Calculated properties

compound & system & theory & remark & lower limit of log10 of the uptake rate on TiN(100) over that on SiO$_2$ at 150 °C & lower limit of log10 of the uptake rate on TiN(100) over that on SiO$_2$ at 250 °C & lower limit of log10 of the uptake rate on TiN(100) over that on SiO$_2$ at 350 °C & log10 of the TiN(100)/SiO$_2$ uptake rate ratio, upper limit, at 150 °C & log10 of the TiN(100)/SiO$_2$ uptake rate ratio, upper limit, at 250 °C & log10 of the TiN(100)/SiO$_2$ uptake rate ratio, upper limit, at 350 °C \\
\hline
adsorbate-free TiN(100) paired with non-crystalline SiO$_2$ bearing 4.1 OH per square nanometre & initial uptake of bis(cyclopentadienyl)ruthenium after the inhibitor butanal (100 Pa; a full layer wherever it stays), precursor at 10 Pa & transition-state theory on r2SCAN+rVV10 (no better than guessing on published processes) & this method missed its lab check on sticking probabilities; first steps on ideal surfaces, not a film's selectivity; one patch of a glass that a learned potential made; the limits are for a further step that takes 1 s or no time; the slab has a lower form; this approach missed its lab check on selectivity; uptake on TiN(100) is rough & -33.0 & -29.9 & -27.7 & -21.5 & -18.2 & -15.9 \\